DFT results

vacant N site near the interface of SiO2 on Si3N4, within a-Si3N4, 3.1 Å beyond interface 1, first shell of 3 Si
functional: TASK
remark: one site in one model; one charge is only metastable; the glass itself may hold the carrier; the same calculation in HSE06 missed its lab check
(+3/+1) charge transition level above the VBM of amorphous Si3N4: -0.20 eV
(+2/+1) charge transition level above the VBM of amorphous Si3N4: -0.45 eV